Relaxed structures from a DFT study of an O vacancy near the interface of SiO2 on 4H-SiC(1-100)

They can include metastable forms and reference structures, such as a clean host or a free molecule. Learned potentials proposed many of the starting structures, and made any amorphous part.

A periodic cell (C80H4O68Si112, charge -2), relaxed in r2SCAN:
264
Lattice="12.3112 0 0 0 10.0772 0 -0.1149 0.7693 25.09" pbc="T T T"
C 4.608 7.195 0.149
Si 7.627 5.166 0.173
Si 4.532 5.28 0.161
C 7.761 7.073 0.205
C 1.496 7.188 0.24
H 3.044 10.034 0.169
Si 10.755 5.15 0.341
Si 1.486 5.298 0.311
C 10.743 7.041 0.366
C 6.08 4.58 1.044
Si 6.102 2.697 1.134
Si 3.034 2.789 1.117
C 9.159 4.546 1.12
Si 3.063 7.768 1.127
Si 6.165 7.774 1.052
Si 9.191 2.703 1.222
Si 12.302 2.657 1.155
C -0.006 4.543 1.167
C 3.042 4.682 1.178
Si 9.216 7.761 1.197
Si 12.284 7.766 1.178
C 3.05 9.637 1.193
C 12.24 9.645 1.187
C 6.173 9.659 1.156
C 9.198 9.658 1.174
Si 1.506 0.201 2.038
Si 4.599 0.209 2.021
C 1.535 2.094 2.025
C 4.558 2.108 2
Si 7.671 0.195 2.087
Si 10.729 0.192 2.093
C 7.64 2.092 2.063
C 10.75 2.087 2.067
C 6.156 7.124 2.85
Si 6.119 5.224 2.87
Si 9.189 5.218 2.91
Si 12.29 5.208 2.942
Si 3.056 5.258 2.942
C 3.063 7.146 2.913
C 9.215 7.115 2.945
C 12.292 7.11 2.936
Si 1.523 2.716 3.814
Si 4.58 2.718 3.798
Si 7.66 2.714 3.828
Si 10.75 2.711 3.833
C 1.52 4.605 3.828
C 4.595 4.609 3.798
C 7.653 4.602 3.793
C 10.737 4.599 3.808
Si 7.672 7.743 3.812
Si 10.755 7.74 3.836
Si 1.521 7.756 3.82
Si 4.612 7.76 3.784
C 1.509 9.644 3.814
C 4.604 9.649 3.799
C 7.677 9.632 3.841
C 10.744 9.63 3.848
Si -0.021 0.194 4.722
Si 3.057 0.194 4.699
Si 6.133 0.196 4.71
Si 9.212 0.19 4.736
C -0.019 2.091 4.705
C 3.053 2.09 4.696
C 6.121 2.09 4.688
C 9.209 2.088 4.713
Si 1.516 5.236 5.605
Si 4.6 5.236 5.582
Si 7.669 5.234 5.585
Si 10.747 5.234 5.594
C 1.521 7.132 5.597
C 4.608 7.134 5.565
C 7.677 7.127 5.584
C 10.756 7.126 5.603
Si -0.022 2.718 6.486
Si 3.056 2.718 6.477
Si 6.135 2.716 6.466
Si 9.217 2.716 6.497
C -0.028 4.607 6.481
C 3.058 4.608 6.475
C 6.132 4.603 6.457
C 9.216 4.605 6.471
Si -0.02 7.753 6.502
Si 3.068 7.754 6.48
Si 6.144 7.755 6.477
Si 9.217 7.753 6.495
C -0.019 9.642 6.492
C 3.057 9.643 6.472
C 6.141 9.643 6.476
C 9.222 9.642 6.499
C 4.599 2.091 7.331
C 1.511 2.093 7.36
C 7.673 2.092 7.353
C 10.765 2.097 7.39
Si 1.519 10.275 7.38
Si 4.6 10.275 7.36
Si 7.68 10.276 7.38
Si 10.762 10.276 7.399
Si 6.137 5.232 8.242
C 6.155 7.128 8.238
Si -0.032 5.236 8.273
Si 3.065 5.235 8.27
Si 9.217 5.236 8.266
C -0.025 7.131 8.278
C 3.07 7.132 8.256
C 9.222 7.132 8.262
Si 1.509 2.714 9.143
Si 4.617 2.725 9.102
Si 7.672 2.727 9.139
C 1.504 4.603 9.139
C 4.604 4.611 9.131
C 7.678 4.611 9.097
Si 4.631 7.75 9.141
C 4.608 9.636 9.117
C 7.69 9.643 9.142
Si 10.767 2.724 9.191
C 10.753 4.615 9.18
Si 1.526 7.757 9.153
Si 7.684 7.756 9.162
Si 10.742 7.758 9.187
C 1.517 9.645 9.153
C 10.771 9.648 9.17
C 3.071 2.068 9.934
C 6.129 2.093 9.988
C 9.214 2.082 10.008
Si 3.077 10.249 10.019
Si 6.142 10.293 10.008
Si 9.227 10.283 10.05
C 0.006 2.111 10.115
Si -0.009 10.284 10.09
Si 1.507 5.247 10.919
Si 7.635 5.234 10.893
C 1.53 7.143 10.923
C 4.666 7.135 10.908
C 7.689 7.147 10.934
Si 4.68 5.23 10.963
Si 10.737 5.255 10.991
C 10.723 7.157 10.985
Si 3.075 2.724 11.65
C 3.053 4.61 11.734
C 9.168 4.56 11.736
Si 9.226 2.703 11.785
Si 6.108 2.773 11.775
C 6.186 4.597 11.794
Si 3.127 7.719 11.768
Si -0.02 7.774 11.805
Si 6.173 7.807 11.828
C 3.092 9.592 11.794
C 6.15 9.691 11.76
C 9.235 9.699 11.833
C -0.025 4.66 11.913
Si 9.175 7.82 11.878
C -0.005 9.64 11.879
Si 0.014 2.767 11.952
C 4.553 2.12 12.624
C 1.652 2.06 12.694
C 7.646 2.149 12.652
C 10.755 2.096 12.713
Si 1.587 10.229 12.7
Si 4.617 10.31 12.662
Si 7.662 10.357 12.675
Si 10.767 10.302 12.788
O 8.888 4.911 13.125
O 3.287 6.957 13.22
O 12.246 7.11 13.304
Si 3.031 5.358 13.449
O 6.338 7.518 13.453
O 8.95 7.565 13.502
Si 0.1 5.51 13.603
H 10.659 2.486 13.736
O 7.443 2.846 13.923
Si 7.405 4.564 13.948
O 2.186 2.507 14.002
H 4.632 9.832 14.06
Si 3.842 2.816 14.184
O 1.586 5.255 14.167
O 1.707 9.652 14.206
O 7.609 9.716 14.175
O 4.04 4.444 14.32
Si 7.617 8.078 14.326
O 10.812 9.826 14.357
O 11.411 5.072 14.787
O 4.342 2.173 15.553
Si 1.721 8.928 15.653
O 2.75 7.679 15.756
O 7.594 7.823 15.911
O 0.185 8.461 15.932
Si 11.153 9.377 15.883
Si 11.323 4.652 16.345
O 11.033 3.054 16.409
O 5.003 6.299 16.57
O 9.911 8.657 16.588
O 2.192 10.053 16.729
O 11.506 0.57 16.806
Si 3.938 7.439 16.874
Si 4.223 2.843 17.038
O 7.419 5.145 17.029
O 2.915 3.825 17.055
O 0.427 4.901 17.132
O 10.112 5.406 17.062
Si 8.455 8.304 17.215
O 4.524 8.976 17.154
Si 11.685 2.003 17.45
O 5.461 3.717 17.442
O 0.911 2.397 17.742
Si 3.473 10.101 17.733
Si 1.519 3.904 17.819
Si 5.88 5.339 17.79
Si 8.71 5.458 17.894
O 4.029 1.514 17.964
O 7.743 9.602 17.95
O 3.108 7.091 18.251
O 8.632 7.074 18.282
O 10.991 2.119 18.904
O 8.852 4.325 19.098
O 3.022 9.57 19.207
O 1.775 4.328 19.367
Si 7.979 10.182 19.471
Si 3.243 8.002 19.572
O 9.556 9.764 19.608
O 7.856 1.758 19.772
O 4.72 7.835 20.195
Si 8.518 3.241 20.268
O 11.648 8.134 20.381
Si 11.24 2.15 20.501
O 2.041 7.567 20.545
O 6.979 9.303 20.459
Si 10.633 9.368 20.734
Si 1.17 4.32 20.856
O 0.167 3.059 21.002
Si 6.064 8.059 21.041
O 11.503 10.71 21.029
O 9.865 2.778 21.07
O 0.337 5.705 21.093
Si 0.561 7.314 21.102
O 6.902 6.687 21.261
O 7.777 4.176 21.424
O 2.401 4.127 21.94
O 9.639 9 21.952
Si 7.779 5.643 22.135
O 9.221 6.433 22.346
O 5.496 8.35 22.536
O 0.575 7.88 22.611
Si 9.346 7.898 23.059
O 2.925 8.96 23.114
Si 2.732 4.507 23.474
Si 1.396 8.786 23.642
Si 4.469 8.93 23.603
O 4.086 5.418 23.743
O 7.311 5.463 23.704
O 0.768 10.306 23.681
O 4.951 10.502 23.744
O 7.643 0.905 23.857
O 10.495 0.878 23.887
O 1.456 5.428 23.903
O 7.98 8.255 23.908
H 10.7 5.504 24.02
O 10.624 8.136 24.041
Si 11.984 1.043 24.559
Si 6.166 1.119 24.551
Si 9.069 1.209 24.595
O 2.856 3.265 24.56
O 5.958 2.73 24.744
O -0.089 2.662 24.762
O 9.082 2.831 24.81

A periodic cell (C80H4O68Si112, charge -2), relaxed in r2SCAN:
264
Lattice="12.3112 0 0 0 10.0772 0 -0.1149 0.7693 25.09" pbc="T T T"
C 4.607 7.195 0.148
Si 7.625 5.166 0.171
Si 4.53 5.28 0.159
C 7.759 7.072 0.206
C 1.495 7.187 0.24
H 3.044 10.032 0.168
Si 10.754 5.149 0.339
Si 1.485 5.298 0.311
C 10.741 7.041 0.364
C 6.078 4.58 1.044
Si 6.101 2.697 1.131
Si 3.033 2.788 1.113
C 9.159 4.546 1.12
Si 3.063 7.767 1.125
Si 6.165 7.773 1.051
Si 9.191 2.703 1.219
Si 12.301 2.657 1.152
C 12.305 4.542 1.169
C 3.041 4.681 1.178
Si 9.215 7.76 1.196
Si 12.284 7.766 1.175
C 3.05 9.636 1.193
C 12.24 9.645 1.186
C 6.172 9.658 1.155
C 9.197 9.657 1.173
Si 1.505 0.2 2.036
Si 4.599 0.208 2.018
C 1.535 2.094 2.022
C 4.556 2.107 1.997
Si 7.67 0.194 2.085
Si 10.729 0.191 2.09
C 7.639 2.091 2.061
C 10.75 2.087 2.064
C 6.155 7.123 2.85
Si 6.118 5.223 2.868
Si 9.188 5.218 2.909
Si 12.29 5.208 2.943
Si 3.055 5.257 2.942
C 3.062 7.145 2.913
C 9.215 7.114 2.945
C 12.292 7.109 2.935
Si 1.523 2.714 3.809
Si 4.579 2.717 3.793
Si 7.66 2.712 3.824
Si 10.751 2.711 3.829
C 1.52 4.604 3.832
C 4.594 4.607 3.799
C 7.653 4.601 3.793
C 10.737 4.598 3.809
Si 7.671 7.742 3.811
Si 10.756 7.739 3.834
Si 1.522 7.754 3.82
Si 4.611 7.759 3.782
C 1.509 9.643 3.813
C 4.603 9.648 3.799
C 7.676 9.631 3.84
C 10.745 9.629 3.846
Si -0.021 0.193 4.719
Si 3.057 0.192 4.697
Si 6.132 0.194 4.707
Si 9.212 0.189 4.732
C -0.017 2.09 4.7
C 3.052 2.089 4.692
C 6.119 2.088 4.683
C 9.21 2.087 4.707
Si 1.516 5.235 5.612
Si 4.6 5.234 5.582
Si 7.669 5.232 5.584
Si 10.748 5.233 5.594
C 1.522 7.13 5.599
C 4.608 7.132 5.566
C 7.677 7.126 5.584
C 10.757 7.125 5.603
Si -0.018 2.717 6.48
Si 3.053 2.715 6.471
Si 6.133 2.713 6.458
Si 9.221 2.714 6.488
C -0.031 4.606 6.489
C 3.061 4.606 6.484
C 6.132 4.6 6.459
C 9.217 4.604 6.473
Si -0.02 7.751 6.502
Si 3.069 7.751 6.483
Si 6.143 7.752 6.476
Si 9.217 7.752 6.492
C -0.018 9.64 6.49
C 3.057 9.64 6.472
C 6.14 9.641 6.475
C 9.223 9.641 6.497
C 4.595 2.087 7.321
C 7.674 2.089 7.338
C 1.511 2.092 7.358
C 10.77 2.098 7.38
Si 1.519 10.274 7.378
Si 4.599 10.27 7.36
Si 7.681 10.273 7.375
Si 10.764 10.276 7.396
Si 6.137 5.23 8.242
C 6.153 7.125 8.237
Si -0.035 5.237 8.284
Si 3.068 5.232 8.281
Si 9.22 5.236 8.266
C -0.025 7.13 8.279
C 3.072 7.128 8.262
C 9.222 7.13 8.26
Si 1.51 2.712 9.143
Si 4.606 2.718 9.086
Si 7.679 2.718 9.116
C 1.503 4.602 9.144
C 7.678 4.608 9.096
Si 4.632 7.741 9.148
C 4.607 9.625 9.119
C 7.692 9.638 9.139
Si 10.777 2.724 9.178
C 4.614 4.606 9.154
C 10.743 4.617 9.203
Si 1.526 7.757 9.154
Si 7.684 7.754 9.156
Si 10.742 7.758 9.185
C 1.518 9.644 9.152
C 10.773 9.646 9.168
C 3.071 2.068 9.935
C 6.123 2.069 9.934
C 9.229 2.079 9.968
Si 3.077 10.248 10.021
Si 6.143 10.275 10.003
Si 9.229 10.283 10.045
C 0.009 2.111 10.113
Si -0.008 10.285 10.089
Si 1.504 5.249 10.923
Si 7.646 5.237 10.878
C 1.527 7.144 10.924
C 4.674 7.129 10.925
C 7.684 7.148 10.93
Si 4.681 5.22 10.995
Si 10.727 5.262 11.028
C 10.718 7.164 10.985
Si 3.071 2.722 11.658
Si 6.101 2.686 11.698
Si 9.214 2.673 11.742
C 3.048 4.613 11.745
C 6.219 4.53 11.803
C 9.146 4.548 11.771
Si 3.122 7.721 11.773
Si -0.023 7.781 11.806
Si 6.182 7.821 11.839
C 3.09 9.592 11.795
C 6.156 9.709 11.774
C 9.227 9.719 11.838
C -0.029 4.663 11.919
Si 9.172 7.837 11.872
C -0.003 9.645 11.878
Si 0.017 2.768 11.954
C 4.558 2.117 12.608
C 7.649 2.192 12.589
C 1.659 2.065 12.704
C 10.745 2.096 12.689
Si 1.587 10.236 12.707
Si 4.61 10.309 12.667
Si 7.662 10.431 12.697
Si 10.768 10.305 12.784
O 8.755 4.732 13.187
O 3.262 6.965 13.225
O 12.229 7.116 13.302
Si 7.299 3.923 13.495
Si 3 5.367 13.464
O 6.364 7.488 13.454
O 8.956 7.529 13.486
Si 0.08 5.518 13.61
H 10.63 2.497 13.706
O 2.228 2.522 13.99
H 4.627 9.834 14.066
Si 3.905 2.851 14.196
O 1.558 5.266 14.182
O 1.705 9.656 14.208
O 7.626 9.714 14.166
O 4.011 4.479 14.329
Si 7.636 8.08 14.319
O 10.813 9.833 14.353
O 6.586 3.836 14.833
O 11.374 5.078 14.776
O 4.325 2.18 15.578
Si 1.721 8.937 15.659
O 2.749 7.69 15.756
O 7.615 7.816 15.9
O 0.184 8.467 15.928
Si 11.156 9.386 15.882
Si 11.31 4.659 16.341
O 11.026 3.06 16.404
O 4.996 6.312 16.557
O 9.913 8.671 16.584
O 2.185 10.063 16.734
O 11.513 0.581 16.798
Si 3.938 7.451 16.875
O 7.417 5.187 17.026
Si 4.233 2.866 17.056
O 2.916 3.843 17.054
O 0.424 4.911 17.109
O 10.112 5.415 17.071
Si 8.46 8.308 17.214
O 4.519 8.99 17.157
Si 11.684 2.014 17.445
O 5.435 3.744 17.554
O 0.908 2.413 17.737
Si 3.469 10.118 17.737
Si 1.518 3.919 17.807
Si 5.887 5.373 17.777
Si 8.705 5.471 17.896
O 7.741 9.607 17.94
O 4.022 1.529 17.977
O 3.103 7.101 18.25
O 8.648 7.091 18.289
O 10.988 2.121 18.898
O 8.843 4.332 19.096
O 3.014 9.579 19.209
O 1.756 4.347 19.359
Si 7.969 10.185 19.463
Si 3.232 8.011 19.57
O 9.546 9.769 19.607
O 7.848 1.761 19.768
O 4.701 7.841 20.209
Si 8.509 3.245 20.261
O 11.635 8.136 20.386
O 6.969 9.303 20.448
Si 11.233 2.154 20.496
O 2.025 7.574 20.538
Si 10.621 9.373 20.734
Si 1.16 4.326 20.85
O 0.161 3.062 20.998
Si 6.057 8.06 21.035
O 11.493 10.714 21.028
O 9.858 2.783 21.062
O 0.326 5.709 21.099
Si 0.55 7.317 21.102
O 6.896 6.689 21.26
O 7.77 4.177 21.424
O 2.394 4.132 21.935
O 9.628 9.007 21.954
Si 7.774 5.645 22.131
O 9.215 6.435 22.346
O 5.503 8.355 22.538
O 0.571 7.881 22.612
Si 9.341 7.9 23.057
O 2.926 8.957 23.113
Si 2.728 4.508 23.468
Si 1.396 8.785 23.64
Si 4.47 8.929 23.6
O 4.082 5.418 23.741
O 7.307 5.464 23.703
O 0.77 10.306 23.681
O 4.946 10.503 23.746
O 7.641 0.905 23.856
O 10.495 0.877 23.886
O 1.452 5.427 23.904
O 7.977 8.257 23.911
H 10.699 5.502 24.02
O 10.62 8.136 24.04
Si 6.165 1.118 24.549
Si 11.985 1.042 24.556
Si 9.068 1.208 24.592
O 2.854 3.266 24.556
O 5.958 2.729 24.743
O -0.089 2.662 24.76
O 9.081 2.83 24.809

A periodic cell (C80H4O68Si112, charge -1, net moment 1 μB), relaxed in r2SCAN:
264
Lattice="12.3112 0 0 0 10.0772 0 -0.1149 0.7693 25.09" pbc="T T T"
Si 7.621 5.17 0.202
Si 4.522 5.281 0.178
C 7.759 7.072 0.203
C 1.484 7.19 0.228
C 4.602 7.198 0.152
H 3.027 10.045 0.176
Si 1.471 5.299 0.324
Si 10.743 5.145 0.361
C 10.742 7.04 0.372
Si 6.086 2.702 1.145
Si 3.019 2.792 1.136
C 9.148 4.548 1.137
C 6.066 4.584 1.053
Si 3.051 7.774 1.13
Si 6.161 7.78 1.057
Si 9.178 2.707 1.237
Si 12.285 2.659 1.167
C 12.294 4.543 1.18
C 3.028 4.685 1.185
Si 9.21 7.766 1.198
Si 12.278 7.769 1.187
C 3.036 9.642 1.198
C 12.227 9.646 1.195
C 6.16 9.664 1.163
C 9.186 9.663 1.183
Si 1.492 0.206 2.049
Si 4.584 0.215 2.03
C 1.518 2.099 2.041
C 4.542 2.113 2.013
Si 7.657 0.202 2.098
Si 10.716 0.197 2.104
C 7.624 2.099 2.078
C 10.734 2.091 2.081
Si 6.108 5.234 2.875
Si 9.169 5.227 2.92
C 6.144 7.132 2.853
C 9.204 7.122 2.948
C 12.282 7.116 2.944
C 3.048 7.153 2.916
Si 12.279 5.216 2.954
Si 3.036 5.267 2.951
Si 1.501 2.726 3.833
Si 4.559 2.727 3.81
Si 7.639 2.725 3.845
Si 10.729 2.72 3.846
C 1.504 4.614 3.845
C 4.578 4.618 3.81
C 7.634 4.611 3.805
C 10.72 4.608 3.823
Si 10.743 7.748 3.84
Si 1.507 7.762 3.828
Si 4.597 7.769 3.785
Si 7.658 7.751 3.813
C 1.491 9.65 3.827
C 4.585 9.656 3.809
C 7.659 9.639 3.851
C 10.727 9.636 3.859
Si 3.038 0.203 4.706
Si 6.113 0.205 4.715
Si 9.193 0.201 4.741
Si 12.269 0.203 4.73
C 3.031 2.097 4.709
C 6.096 2.097 4.7
C 9.187 2.096 4.726
C 12.266 2.099 4.72
Si 1.495 5.236 5.623
Si 4.577 5.247 5.593
Si 7.647 5.236 5.592
Si 10.727 5.245 5.608
C 1.504 7.136 5.611
C 4.589 7.142 5.573
C 7.66 7.133 5.591
C 10.737 7.135 5.612
Si 3.021 2.729 6.479
Si 6.109 2.728 6.468
Si 9.188 2.73 6.499
Si 12.263 2.731 6.492
C 3.041 4.617 6.502
C 6.108 4.612 6.475
C 9.193 4.616 6.491
C 12.256 4.617 6.508
Si 3.05 7.762 6.487
Si 6.124 7.765 6.476
Si 9.197 7.765 6.495
Si 12.27 7.763 6.505
C 3.035 9.651 6.487
C 6.12 9.653 6.488
C 9.2 9.653 6.512
C 12.268 9.651 6.506
C 4.568 2.101 7.34
C 1.478 2.101 7.374
C 7.645 2.102 7.366
C 10.733 2.113 7.408
Si 1.493 10.284 7.382
Si 4.577 10.282 7.363
Si 7.657 10.286 7.382
Si 10.736 10.29 7.405
Si 6.106 5.25 8.242
C 6.133 7.141 8.249
Si 3.045 5.248 8.284
Si 9.2 5.255 8.267
Si 12.244 5.252 8.288
C 3.05 7.142 8.277
C 9.198 7.146 8.274
C 12.261 7.143 8.294
Si 1.469 2.723 9.14
Si 4.573 2.732 9.094
Si 7.647 2.735 9.13
C 7.646 4.626 9.112
Si 4.61 7.758 9.146
C 4.586 9.64 9.135
Si 10.734 2.742 9.198
C 1.475 4.614 9.161
C 4.592 4.619 9.178
C 10.713 4.632 9.227
Si 1.5 7.768 9.157
Si 7.661 7.775 9.156
Si 10.717 7.777 9.186
C 1.488 9.653 9.166
C 7.668 9.657 9.161
C 10.74 9.665 9.19
C 3.03 2.073 9.931
C 6.091 2.086 9.964
C 9.178 2.106 10.025
Si 3.047 10.254 10.014
Si 6.119 10.29 10.011
C -0.033 2.124 10.128
Si -0.038 10.298 10.093
Si 9.199 10.306 10.063
Si 1.465 5.261 10.925
Si 7.63 5.269 10.862
C 4.655 7.146 10.941
C 1.5 7.152 10.942
C 7.66 7.17 10.95
Si 4.634 5.242 10.989
Si 10.701 5.284 11.033
C 10.689 7.185 11.002
Si 3.01 2.726 11.627
Si 6.035 2.693 11.704
Si 9.173 2.704 11.792
C 3.013 4.614 11.759
C 6.184 4.555 11.836
C 9.113 4.581 11.793
Si 3.095 7.724 11.776
Si -0.051 7.789 11.816
C 3.063 9.595 11.797
C 6.136 9.739 11.803
Si -0.039 2.775 11.945
C 12.246 4.673 11.943
Si 6.162 7.844 11.852
Si 9.151 7.867 11.879
C -0.037 9.65 11.895
C 9.19 9.758 11.874
C 4.488 2.123 12.606
Si 7.624 0.393 12.738
C 1.591 2.058 12.684
C 10.702 2.111 12.732
C 7.566 2.275 12.71
Si 1.555 10.226 12.694
Si 4.568 10.31 12.665
Si 10.748 10.316 12.809
O 8.701 4.833 13.211
O 3.257 6.954 13.235
O 12.205 7.129 13.324
Si 7.223 4.088 13.379
Si 2.958 5.363 13.457
O 6.362 7.51 13.486
O 8.956 7.573 13.507
Si 0.053 5.531 13.621
H 10.63 2.514 13.751
O 2.109 2.511 13.997
Si 3.748 2.804 14.145
H 4.595 9.852 14.072
O 1.532 5.275 14.205
O 1.724 9.638 14.202
O 7.604 9.757 14.218
Si 7.643 8.124 14.325
O 3.941 4.431 14.362
O 10.832 9.827 14.386
O 6.581 4.416 14.807
O 11.373 5.112 14.833
O 4.283 2.107 15.482
Si 1.788 8.903 15.634
O 2.801 7.621 15.743
O 7.637 7.811 15.91
Si 11.2 9.365 15.899
O 0.253 8.472 15.97
Si 6.161 4.939 16.285
O 5.158 6.242 16.282
O 11.076 3.058 16.426
Si 11.394 4.651 16.381
O 9.964 8.619 16.61
Si 4.071 7.359 16.745
O 2.363 10.013 16.683
O 11.522 0.56 16.833
Si 4.266 2.744 16.967
O 7.573 5.192 16.977
O 4.698 8.868 17.006
O 5.546 3.701 17.138
O 0.532 4.865 17.113
O 3.014 3.745 17.162
O 10.233 5.405 17.201
Si 8.494 8.31 17.221
Si 11.716 1.993 17.467
Si 3.673 10.001 17.644
O 0.958 2.356 17.739
O 4.271 1.413 17.895
Si 1.573 3.854 17.858
Si 8.803 5.471 17.954
O 7.77 9.598 17.952
O 3.407 6.916 18.168
O 8.611 7.07 18.301
O 11.023 2.147 18.912
O 8.764 4.313 19.106
O 3.24 9.433 19.097
O 1.811 4.293 19.392
Si 3.383 7.863 19.493
Si 8.01 10.159 19.492
O 9.587 9.753 19.601
O 7.867 1.739 19.784
O 4.835 7.669 20.158
Si 8.519 3.215 20.308
O 11.711 8.141 20.312
O 2.09 7.493 20.367
Si 11.265 2.146 20.516
O 7.004 9.269 20.458
Si 10.678 9.345 20.722
Si 1.192 4.315 20.885
O 0.183 3.058 21.018
Si 0.625 7.314 21.034
O 11.526 10.701 21.016
O 9.886 2.78 21.068
O 0.366 5.71 21.06
Si 6.112 8.022 21.078
O 6.949 6.645 21.255
O 7.777 4.149 21.446
O 9.69 8.94 21.923
O 2.42 4.131 21.957
Si 7.811 5.616 22.181
O 9.252 6.399 22.353
O 0.662 7.907 22.521
O 5.481 8.333 22.524
Si 9.385 7.871 23.068
O 2.936 8.98 23.108
Si 2.728 4.511 23.504
Si 1.403 8.795 23.636
Si 4.472 8.931 23.616
O 4.078 5.426 23.75
O 7.314 5.452 23.724
O 0.747 10.302 23.674
O 4.97 10.495 23.729
O 7.64 0.906 23.861
O 10.482 0.875 23.887
O 1.442 5.427 23.908
O 8.007 8.237 23.89
H 10.684 5.5 24.039
O 10.667 8.117 24.037
Si 11.972 1.04 24.57
Si 6.165 1.123 24.563
Si 9.062 1.213 24.61
O 2.846 3.264 24.575
O -0.102 2.659 24.771
O 5.949 2.733 24.752
O 9.071 2.835 24.822
